First-principles data

| compound | case | theory | transition-state interatomic distance of the H–Ge bond made in the reaction [Å] | TS bond length of the C–H bond that is cleaved [Å] | transition-state interatomic distance of the Ge–C bond broken in the reaction, smaller of two values [Å] | TS bond length of the longer of the two Ge–C bonds that are cleaved [Å] | lower bound on the imaginary frequency of the transition state [cm-1] |
|---|---|---|---|---|---|---|---|
| Ge(001)-(2×1):H surface, apart from the reacting sites | reaction CH2CH(CH3)2* → H* + CH2C(CH3)2(g) (β-hydride elimination; the group's β H atom goes to the Ge atom that bore the alkyl) at the two atoms of one dimer (Ge-CH2CH(CH3)2 and Ge-H), surface supercell of 2.56 nm² | r2SCAN+rVV10 | 1.68 | 1.99 | 2.14 | 2.53 | 488 |